{"compound": "W2Mo2S5Se3", "space_group": "No. 156", "system": "neutral vacancy on the W sublattice (site 1 of 2), 36-atom cell, from the pure elements", "method": "PET-OMat-S+D3(BJ) (machine-learned potential)", "defect formation energy [eV]": 5.77}
{"compound": "MoSeTe", "space_group": "No. 8", "system": "neutral vacancy on the Te sublattice (site 4 of 4), 24-atom cell, from the pure elements", "method": "MACE-MPA-0 (machine-learned potential)", "remark": "doubtful: it includes the strain energy of another functional's geometry", "defect formation energy [eV]": 2.08}
{"compound": "Sc3InN4", "space_group": "No. 65", "system": "neutral N self-interstitial, 32-atom cell, from the pure elements", "method": "DFT (PBEsol)", "defect formation energy [eV]": 3.48}
{"compound": "LuScTa2O8", "space_group": "No. 5", "system": "neutral vacancy on the Ta sublattice (site 1 of 2), 24-atom cell, from the pure elements", "method": "DFT (r2SCAN)", "defect formation energy [eV]": 17.52}
{"compound": "Al7GaP4As4", "space_group": "Pmm2", "system": "neutral P vacancy (next to 3 Al and 1 Ga), 32-atom cell, from the pure elements", "method": "DFT (PBE)", "defect formation energy [eV]": 4.03}
{"compound": "SnC", "space_group": "No. 160", "system": "neutral vacancy on the Sn sublattice (site 2 of 4), 32-atom cell, C-rich", "method": "DFT (r2SCAN)", "defect formation energy [eV]": 3.71}
{"compound": "ZrTi3O8", "space_group": "Pm", "system": "neutral O interstitial, 24-atom cell, from the pure elements", "method": "MACE-MPA-0 (machine-learned potential)", "remark": "doubtful", "defect formation energy [eV]": 0.87}
{"compound": "CdZnS2", "space_group": "No. 156", "system": "neutral vacancy on the Zn sublattice, 36-atom cell, from the pure elements", "method": "DFT (r2SCAN)", "remark": "doubtful: it includes the strain energy of another functional's geometry", "defect formation energy [eV]": 4.50}
{"compound": "InGaAlSb3", "space_group": "No. 156", "system": "neutral Al on the Ga site, 24-atom cell, from the pure elements", "method": "rev-vdW-DF2", "remark": "doubtful: it includes the strain energy of another functional's geometry", "defect formation energy [eV]": -0.13}
{"compound": "ferroelectric LiTaO3", "space_group": "No. 161", "system": "neutral vacancy on the Ta sublattice, 40-atom cell, from the pure elements", "method": "revPBE", "remark": "doubtful: it includes the strain energy of another functional's geometry", "defect formation energy [eV]": 17.55}
{"compound": "Ge3Si3N8", "space_group": "No. 44", "system": "neutral vacancy on the Ge sublattice (4-fold site), 28-atom cell, from the pure elements", "method": "DFT (LDA)", "remark": "doubtful: the cell, or its vacuum, may be too small for this result", "defect formation energy [eV]": 8.41}
{"compound": "ZrNbFe4", "space_group": "No. 216", "system": "neutral Nb on the Fe site, 24-atom cell, from the pure elements", "method": "PET-OMat-S (machine-learned potential)", "defect formation energy [eV]": 1.04}
{"compound": "GaAlN2", "space_group": "No. 156", "system": "neutral vacancy on the Al sublattice (site 2 of 3), 48-atom cell, from the pure elements", "method": "SevenNet-l3i5 (machine-learned potential)", "defect formation energy [eV]": 8.74}
{"compound": "Cs2PtCl6", "space_group": "No. 225", "system": "neutral vacancy on the Pt sublattice, 36-atom cell, from the pure elements", "method": "r²SCAN+D3(BJ)", "remark": "doubtful: it includes the strain energy of another functional's geometry", "defect formation energy [eV]": 5.15}
{"compound": "InGaAl2N4", "space_group": "No. 17", "system": "neutral Ga on the Al site (site 2 of 2), 32-atom cell, from the pure elements", "method": "PET-OMat-S+D3(BJ) (machine-learned potential)", "defect formation energy [eV]": 1.86}
{"compound": "HfTaSi", "space_group": "No. 62", "system": "neutral vacancy on the Si sublattice, 24-atom cell, from the pure elements", "method": "DFT (PBE)", "remark": "doubtful: it includes the strain energy of another functional's geometry", "defect formation energy [eV]": 3.91}
{"compound": "Al6C3N2", "space_group": "No. 166", "system": "neutral vacancy on the C sublattice (4-fold site), 33-atom cell, from the pure elements", "method": "PBEsol+D3(BJ)", "remark": "doubtful: it includes the strain energy of another functional's geometry", "defect formation energy [eV]": 2.11}
{"compound": "Sn3ZnO4", "space_group": "P-1", "system": "neutral Zn-on-Sn antisite (site 2 of 3), 32-atom cell, from the pure elements", "method": "MACE-MPA-0+D3(BJ) (machine-learned potential)", "remark": "doubtful: it relaxed to a cell whose proportions differ from the given one's by over 8%", "defect formation energy [eV]": 0.83}
{"compound": "Ge5Si7", "space_group": "Cm", "system": "neutral Ge vacancy (site 5 of 5), 36-atom cell, Si-rich", "method": "PET-OMat-S (machine-learned potential)", "defect formation energy [eV]": 2.81}
{"compound": "Ga5AlP3Sb3", "space_group": "No. 156", "system": "neutral vacancy on the Ga sublattice (site 4 of 5), 36-atom cell, from the pure elements", "method": "PET-OMat-S (machine-learned potential)", "defect formation energy [eV]": 3.23}
{"compound": "Y3Au3Sb4", "space_group": "No. 220", "system": "neutral Au on the Sb site, 40-atom cell, from the pure elements", "method": "rev-vdW-DF2", "remark": "doubtful: it includes the strain energy of another functional's geometry", "defect formation energy [eV]": 1.09}
{"compound": "Mo3CrN4", "space_group": "No. 187", "system": "neutral vacancy on the Mo sublattice (site 2 of 2), 32-atom cell, from the pure elements", "method": "DFT (PBE)", "remark": "doubtful", "defect formation energy [eV]": 0.36}
{"compound": "SnGe3", "space_group": "No. 156", "system": "neutral Sn on the Ge site (site 2 of 6), 32-atom cell, Ge-rich", "method": "SevenNet-l3i5+D3(BJ) (machine-learned potential)", "defect formation energy [eV]": -0.18}
{"compound": "RuNi2AgAl4", "space_group": "No. 166", "system": "neutral vacancy on the Ni sublattice, 32-atom cell, from the pure elements", "method": "PET-OMat-S (machine-learned potential)", "defect formation energy [eV]": 1.33}